First-principles data

* K<sub>3</sub>(BF<sub>4</sub>)F<sub>2</sub> [No. 36]: r²SCAN atomic volume 16.6 Å³/atom
* CaTi<sub>4</sub>(AsO<sub>4</sub>)<sub>6</sub> [No. 148]: HSE calculated band gap 4.86 eV